Computed values

Q: What does r2SCAN+rVV10 give for a film of Ca$_{2}$V$_{2}$O$_{7}$(001) on tetragonal GeO$_{2}$(101)?
A: The ideal work of separation (W$_{sep}$) is 1.57 J/m2, the shortest nearest-neighbour distance across the interface is 1.80 Å and the interfacial dipole shift is 0.421 eV.

Task: estimate the r2SCAN+rVV10 result for a film of Li(100) on HoAs(100).
Answer: ideal work of separation (W$_{sep}$) 1.04 J/m2, shortest nearest-neighbour distance across the interface 2.41 Å and work function difference (Li minus HoAs) -0.919 eV